First-principles data

Q: What does r²SCAN+rVV10 with HSE06 band edges give for the Fm-3m Ca (110)/Pbcn AlTaO₄ (010) interface (remark: this method failed a lab check: a barrier's change between two metals on one substrate)?
A: The Ec − EF at the interface is 0.599 eV and the EF − Ev at the interface is 4.38 eV.